Calculated properties

RPBE at r2SCAN's lattice run on alpha-aluminium oxide, Be incorporated on the Al sublattice (BeAl), charge +1, C1 but nearly C3 symmetry, local vibrational mode: the 2nd highest of 2 (remark: its lab check passed, but had no case like this; may lie within the host's longitudinal optical band) finished: harmonic wavenumber ν̃ = 906 cm-1
r2SCAN run on monoclinic HfO2 (P21/c), interstitial H next to interstitial N, charge +2, C1 symmetry, local vibrational mode: the highest of 4, mainly a stretch of N-H (remark: the structure may be metastable in r2SCAN) finished: harmonic wavenumber ν̃ = 3244 cm-1, harmonic LVM frequency ω after D-for-H substitution at the defect = 2376 cm-1, localised-mode wavenumber in the harmonic approximation for ¹⁵N rather than ¹⁴N on the defect's N site = 3237 cm-1
r2SCAN+rVV10 run on Ge(100)-(2×1) with 0.5 ML OH and 0.5 ML H (one of each on every dimer, OH all on one side of the row), band of the torsion of OH bonded to Ge (one mode per cell) at the reacting site after the step O-H* + Hf(NMe2)4 → O-Hf(NMe2)3* + HNMe2, 1.3 nm² cell (remark: the product may have lower forms) finished: band position (harmonic approximation) = 786 cm-1, ω_harm (D in place of H) = 573 cm-1
ωB97X-D3(BJ) run on gaseous GeH2, name: germylene finished: ω_1 (harmonic, 3 modes in ascending order) = 959 cm-1, ω_2 (harmonic, 3 modes in ascending order) = 1969 cm-1, ω_3 (harmonic, 3 modes in ascending order) = 1973 cm-1
r2SCAN+rVV10 run on β-Si3N4(0001) with 6.0 NH2/nm² and 6.0 NH/nm², band of the N-H stretch of weakly hydrogen-bonded NH bonded to two Si (2 modes per cell) at the reacting site before the step N-H* + SiH2I2 → N-SiH2I* + HI, 1.5 nm² cell (remark: such values missed their lab check in r2SCAN+rVV10) finished: harmonic vibrational frequency (intensity-weighted average) = 3394 cm-1, ω_harm (D in place of H) = 2479 cm-1
HSE06 at r2SCAN's lattice run on quartz (silicon dioxide) (P3_221, trigonal), complex formed by H in an interstitial position and F in an interstitial position (H_i–F_i), charge 0, C1 symmetry, local vibrational mode: the highest of 3, mainly a stretch of O-H finished: harmonic vibrational frequency (72-site supercell, single k-point) = 3691 cm-1
r2SCAN+rVV10 run on otherwise H-covered Si(110), gain peak (mostly the Ge-H stretch of GeH bonded to Ge and two Si) in the infrared difference spectrum (after less before, reacting groups only, field normal to the surface, 20 cm-1 line width) of the step Si2H6(g) → Si2H5* + H* (at two bonded surface atoms (bare Ge and bare Ge)), 1.3 nm² cell (remark: the product may have lower forms) finished: band position (harmonic approximation) = 2054 cm-1
r2SCAN run on cubic yttrium(III) oxide (Ia-3, cubic), complex formed by a vacant Y site and Al incorporated on the Y sublattice (VY–AlY), charge -3, C1 symmetry, further mode above the host's phonon bands: the highest of 2, largest on an O with 3 Y as neighbours finished: harmonic wavenumber ν̃ = 660 cm-1
rev-vdW-DF2 run on (3 NH2 + NH3)/GaN(0001) with one adsorbate atop every surface Ga, band of the antisymmetric deformation of NH3 bonded to Ga (mixed with the scissor of NH2 bonded to Ga; 6 modes per cell), 1.0 nm² cell (remark: the slab has an unscreened polarization field) finished: harmonic vibrational frequency (intensity-weighted average) = 1623 cm-1
HSE06 at r2SCAN's lattice run on 4H-SiC (P63mc), Al on Si's site next to B on Si's site, 4H polytype, charge 0, Cs symmetry, local vibrational mode: the 2nd highest of 3, in a phonon gap (remark: its lab check passed, but had no case like this; the structure may be metastable in r2SCAN) finished: harmonic wavenumber ν̃ = 687 cm-1
PBEsol run on 2H-molybdenum(IV) sulfide (P6_3/mmc, hexagonal), complex formed by Ta incorporated on the Mo sublattice and O incorporated on the S sublattice (TaMo–OS), 2H polytype, at the measured lattice, charge -1, Cs symmetry, local vibrational mode: the highest of 3 finished: harmonic wavenumber ν̃ = 538 cm-1
ωB97X-D3(BJ) run on gaseous GeH(OH)⁺, doublet, cation of: hydrido(hydroxo)germanium finished: ω_1 (harmonic, 6 modes in ascending order) = 505 cm-1, ω_2 (harmonic, 6 modes in ascending order) = 565 cm-1, ω_3 (harmonic, 6 modes in ascending order) = 780 cm-1, ω_4 (harmonic, 6 modes in ascending order) = 854 cm-1, ω_5 (harmonic, 6 modes in ascending order) = 1910 cm-1, ω_6 (harmonic, 6 modes in ascending order) = 3802 cm-1
r2SCAN run on monoclinic zirconium oxide (P2_1/c, monoclinic), complex formed by H in an interstitial position and Si incorporated on the Zr sublattice (H_i–Si_Zr), charge -1, C1 symmetry, local vibrational mode: the 5th highest of 6, a bend or wag of H across its bond to Si finished: harmonic wavenumber ν̃ = 904 cm-1, harmonic vibrational frequency with silicon-30 substituted for the defect's silicon-28 atom = 902 cm-1
PBEsol run on fluorinated anatase TiO2(101), with 5.2 terminal F and 5.2 bridging F per nm², band of the Ti-F stretch of F bonded to Ti (one mode per cell), 1.2 nm² cell (remark: such values missed their lab check in r2SCAN+rVV10) finished: band position (harmonic approximation) = 773 cm-1
PBEsol run on W(110), with half a layer of O in threefold hollows (2×1), band of the antisymmetric W-O stretch of O bonded to three W (the lower in wavenumber of 2 such; 8 modes per cell), 1.1 nm² cell (remark: such values missed their lab check in r2SCAN+rVV10) finished: harmonic vibrational frequency (intensity-weighted average) = 390 cm-1
ωB97X-D3(BJ) run on gaseous GaH2Cl⁻, doublet, anion of: chlorodihydridogallium finished: ω_1 (harmonic, 6 modes in ascending order) = 293 cm-1, ω_2 (harmonic, 6 modes in ascending order) = 506 cm-1, ω_3 (harmonic, 6 modes in ascending order) = 600 cm-1, ω_4 (harmonic, 6 modes in ascending order) = 714 cm-1, ω_5 (harmonic, 6 modes in ascending order) = 1737 cm-1, ω_6 (harmonic, 6 modes in ascending order) = 1744 cm-1
ωB97X-D3(BJ) run on gaseous PI3⁺, doublet, cation of: phosphorus triiodide finished: ω_1 (harmonic, 6 modes in ascending order) = 80 cm-1, ω_2 (harmonic, 6 modes in ascending order) = 80 cm-1, ω_3 (harmonic, 6 modes in ascending order) = 130 cm-1, ω_4 (harmonic, 6 modes in ascending order) = 277 cm-1, ω_5 (harmonic, 6 modes in ascending order) = 465 cm-1, ω_6 (harmonic, 6 modes in ascending order) = 465 cm-1
PBEsol run on (3 NH2 + NH3)/AlN(0001) with one adsorbate atop every surface Al, band of the torsion of NH3 bonded to Al (mixed with the motion of the slab's own bonds; one mode per cell), 1.0 nm² cell (remark: the slab has an unscreened polarization field) finished: band position (harmonic approximation) = 561 cm-1
ωB97X-D3(BJ) run on gaseous V(OH)⁺, quartet, cation of: hydroxovanadium finished: ω_1 (harmonic, 3 modes in ascending order) = 441 cm-1, ω_2 (harmonic, 3 modes in ascending order) = 826 cm-1, ω_3 (harmonic, 3 modes in ascending order) = 3852 cm-1
PBEsol run on zinc-blende ZnS(110), with one H2S for each top Zn, a third of them split into SH and H, band of the torsion of SH bonded to Zn (mixed with the torsion of SH2 bonded to Zn; the lower in wavenumber of 2 such; one mode per cell), 1.2 nm² cell finished: band position (harmonic approximation) = 452 cm-1
ωB97X-D3(BJ) run on gaseous YH3, name: yttrium trihydride finished: ω_1 (harmonic, 6 modes in ascending order) = 100 cm-1, ω_2 (harmonic, 6 modes in ascending order) = 564 cm-1, ω_3 (harmonic, 6 modes in ascending order) = 564 cm-1, ω_4 (harmonic, 6 modes in ascending order) = 1447 cm-1, ω_5 (harmonic, 6 modes in ascending order) = 1447 cm-1, ω_6 (harmonic, 6 modes in ascending order) = 1523 cm-1
HSE06 at r2SCAN's lattice run on indium gallium zinc oxide (InGaZnO4) (P2/m, monoclinic), H in an interstitial position (H_i), Ga and Zn ordered in rows, charge +1, C1 but nearly Cs symmetry, local vibrational mode: the highest of 3, mainly a stretch of O-H finished: harmonic wavenumber ν̃ = 3735 cm-1